DFT results

[HSE] C vacancy with added 2 H near the interface of nitrided SiO2 on the polar faces of 4H-SiC, 3.8 Å from interface 1 into the 4H-SiC, Si-face (0001) 4H-SiC in contact with nitrided SiO2 (remark: one site in one model): net spin moment of the cell at charge +2 = 0.00 μB